Simulation summary

crystal	space group	system	functional	remark	result
Zn2GaPN4	#82	self-trapped hole	r2SCAN	no self-trapped carrier was found	trapping energy 0.00 eV
PbTi2O6	#12	self-trapped electron	r2SCAN	no self-trapped carrier was found	trapping energy 0.00 eV
Sr6Y2Al4O15	#5	self-trapped hole	r2SCAN	-	trapping energy 1.05 eV; level above valence band 2.40 eV; distortion energy 1.35 eV
wurtzite-stannite Cu2ZnSnS4	-	self-trapped hole	r2SCAN	no self-trapped carrier was found	trapping energy 0.00 eV
Sr6CaZr(BO3)6	#148	self-trapped hole	r2SCAN	-	trapping energy 1.06 eV; level above valence band 2.52 eV; distortion energy 1.46 eV
Cu2InAlSe4	I-4	self-trapped hole	r2SCAN	no self-trapped carrier was found	trapping energy 0.00 eV
Ca3(BO3)2	#167	self-trapped electron	r2SCAN	the carrier may be free	trapping energy 0.93 eV; level below conduction band 3.57 eV; distortion energy 2.64 eV
Pb3ZrTi2O9	#8	self-trapped hole	r2SCAN	no self-trapped carrier was found	trapping energy 0.00 eV
Zn3InGaO6	#160	self-trapped electron	r2SCAN	no self-trapped carrier was found	trapping energy 0.00 eV
CdZnTe2	#115	self-trapped hole	r2SCAN+rVV10	no self-trapped carrier was found	trapping energy 0.00 eV
Ga(IO3)3	#173	self-trapped hole	r2SCAN	-	trapping energy 0.68 eV; level above valence band 2.04 eV; distortion energy 1.36 eV; hopping barrier 0.31 eV
LiCaYBr6	#163	self-trapped electron	r2SCAN+rVV10	-	trapping energy 0.31 eV; level below conduction band 0.83 eV; distortion energy 0.52 eV